Simulation summary

compound & symmetry & case & theory & remark & result \\
\hline
Hf2TaRh3Zn6 & Cmm2, #35 & - & PET-MAD-S 1.6 (machine-learned potential) & - & formation energy per atom -0.35 eV atom⁻¹ \\
Ta2NbFe8Ga & P3m1 & neutral Fe vacancy (site 4 of 4), 36-atom cell & PBEsol & doubtful: the cells may be in different spin or electronic states, so their differences needn't come from the stated change & density of states N(E) averaged over approximately EF ± 0.4 eV 1.098 states/eV per atom; cell spin magnetic moment 0.019 μ_B; largest local spin magnetic moment μ_spin 1.295 μ_B \\
MgRuNi2C & P4/mmm & - & HSE06 & doubtful: the average over energy may be far from the value at the Fermi level itself, and can even change the other way & density of states N(E) averaged over approximately EF ± 0.4 eV 0.174 states/eV per atom \\
ordered Al0.5Ga0.5Te0.25Se0.25S0.5 & Cm, #8 & - & rev-vdW-DF2 & doubtful & electron effective mass m* 0.39 m_0 \\
CoTeO3 & Pnma, #62 & - & r2SCAN+rVV10 & not the ground state & largest local spin magnetic moment μ_spin 2.645 μ_B \\
MgPb4S4Se(110) slab & C2/m, #12 & d_slab = 11.6 Å & HSE06 & - & mean NN distance 2.659 Å; slab thickness d between the centres of the outermost atoms 10.70 Å; shortest interatomic contact 2.433 Å \\
RbNa2Bi & Pmmn & (100) surface, 10.9 Å film & r2SCAN+rVV10 & - & calculated electronic band gap 0.42 eV \\
CaYPt2(110) slab & Fm-3m, #225 & d_slab = 7.3 Å & HSE06 & - & calculated electronic band gap 0.00 eV \\
NbW2Mo8 & C2/m, #12 & point defect C_i (q = 0), supercell size: 33 atoms & PBEsol & - & density of states N(E) averaged over approximately EF ± 0.4 eV 0.600 states/eV per atom \\
PtAgF4 & Fmmm, #69 & point defect Cd_Ag, 1-in-4 replacement & r²SCAN & - & substitution energy -3.22 eV \\
SnTiNb2S8 & C2, #5 & point defect Li_Sn, 1-in-4 replacement & r2SCAN+D3(BJ) & - & substitution energy -1.62 eV \\
Ir2PtGe4 & C2/m, #12 & - & SOGGA & - & calculated electronic band gap 0.00 eV \\
Ru2Co4Cu & P3m1 & Al substituting for Co (site 6 of 8), 4.17% Al & PBEsol & - & density of states N(E) averaged over approximately EF ± 0.4 eV 1.046 states/eV per atom; spin polarisation near the Fermi level -27.99 %; cell spin magnetic moment 33.34 μ_B; largest local spin magnetic moment μ_spin 1.683 μ_B \\
Mg3Zr2 & R-3m, #166 & - & LDA & doubtful: it includes the strain energy of another functional's geometry & formation energy per atom 0.05 eV atom⁻¹ \\
ordered K1.5Rb0.5NaIrBr6 & Cm, #8 & - & r²SCAN & doubtful: it includes the strain energy of another functional's geometry & mixing energy relative to Rb2NaIrBr6 and K2NaIrBr6 in the P-3m1 structure -0.014 meV atom⁻¹ \\
Ca2Ni4ZnP3 & P-4m2, #115 & point defect P_Ni (q = 0) (site 1 of 3), 30-atom supercell, referenced to the pure elements & HSE06 & doubtful: it includes the strain energy of another functional's geometry & ΔEf 1.58 eV \\
MnFe9CoPt & P4mm & Al substituting for Fe (site 2 of 6), 1 in 18 & r²SCAN & - & substitution energy -0.38 eV \\
NbMo2Se4Te2 & Cm, #8 & two-dimensional structure, number of layers: 2 & rVV10 & - & density of states N(E) averaged over approximately EF ± 0.2 eV 0.630 states/eV per atom \\
CaScPt2Ga2 & P-3m1, #164 & point defect Nb_Sc, 1-in-6 replacement & r²SCAN & - & density of states N(E) averaged over approximately EF ± 0.4 eV 0.546 states/eV per atom \\
YPdAl5 & P4/mmm & In substituting for Pd, 1 in 4 & r²SCAN & - & lattice parameter a 4.354 Å; c-axis lattice parameter 6.935 Å; ⟨dNN⟩ (dopant site, 8-fold coordination) 2.711 Å; lattice volume change on a per-atom basis 3.173 % \\
MgHf2Rh4Zn & R-3m & neutral Rh-on-Zn antisite, 32-atom cell, from the pure elements & PBEsol & - & ΔEf 1.41 eV \\
Mg2FeGa3 & P63/mmc, #194 & - & PBEsol & - & density of states N(E) averaged over approximately EF ± 0.4 eV 0.575 states/eV per atom; spin polarisation near the Fermi level -18.17 %; arithmetic mean of the Voigt and Reuss shear moduli 44.19 GPa; isotropic Young's modulus in the Voigt–Reuss–Hill (VRH) scheme 113.2 GPa; c11 133.1 GPa; c12 60.57 GPa \\
In3Se3S & R-3m, #166 & - & r²SCAN & - & formation energy per atom -0.63 eV atom⁻¹ \\
Ca2Pt3CuAl4 & P-4m2, #115 & point defect Ca_Pt (q = 0) (4-fold site), supercell size: 30 atoms & LDA & - & density of states N(E) averaged over approximately EF ± 0.4 eV 0.504 states/eV per atom \\